Computed values

[r2SCAN+U] CaCrF6 in Fm-3m: main component Vzz of the EFG tensor at Ca = 0.045 ×10²¹ V/m², (Vxx − Vyy)/Vzz at the Ca site = 0.00, Ca quadrupolar coupling constant CQ (absolute value) = 0.044 MHz, position of the highest-frequency peak in the calcium NQR spectrum = 0.009 MHz, main component Vzz of the EFG tensor at Cr = 10.8 ×10²¹ V/m², (Vxx − Vyy)/Vzz at the Cr site = 0.00